DFT results

compound, case, functional, remark, harmonic wavenumber of the band's lowest mode [cm-1], harmonic wavenumber of the band's highest mode [cm-1], harmonic wavenumber (as seen by a field normal to the surface) [cm-1], harmonic wavenumber (as seen by a field parallel to the surface) [cm-1]
hydroxylated (101) face of α-cristobalite SiO2 with 4.9 OH nm⁻² present as single silanols, "band of the rock of CH3 bonded to Si (the highest in wavenumber of 3 such; 3 modes per cell) at the reacting site before the step O-SiMe3* + WF6 → O-WF5* + SiMe3F (earlier: SiMe3(NMe2) binds at O-H and loses NMe2 as HNMe2), 1.6 nm² per periodic cell", r2SCAN+rVV10, such values missed their lab check in r2SCAN+rVV10, 852, 874, 874, 856